OH-terminated SiO2(101) (α-cristobalite, single silanols, 4.9 OH nm⁻²), etch step (*O)3SiF + PF5(g) → (*O)2SiF2 + *OPF4 (PF5 breaking the Si-O back bond), 1.63 nm² cell | r2SCAN+rVV10 | length of the newly formed Si–F bond in the product 1.58 Å | length of the newly formed O–P bond in the product 1.60 Å
Si(100)-(2×1), with one F on each dimer atom, etch step (*Si)SiF3 → *SiF + SiF2(g) (SiF2 leaving; once the site has reacted with 2 F2), 1.18 nm² cell | r2SCAN+rVV10 | length of the newly formed Si-F bond in the product 1.61 Å